Calculated properties

- m-phase HfO2 (P21/c) containing strontium at 6.25% and molybdenum at 6.25% of all cations, stress-free, Hf28Sr2Mo2O64 SQS supercell, one configuration: r2SCAN+rVV10 mean Bader charge of Sr 1.58 e, mean Bader charge of Hf 2.72 e, mean Bader charge of Mo 2.85 e, mean Bader charge of O -1.33 e
- strontium-doped monoclinic ZrO2, S.G. P21/c, 3.12% cation-site doping, O-site vacancies 1.56% compensating and 3.12% uncompensated, stress-free, Zr31SrO61 SQS supercell, one configuration: r2SCAN+rVV10 mean Bader charge of Sr 1.52 e, mean Bader charge of Zr 2.60 e, mean Bader charge of O -1.35 e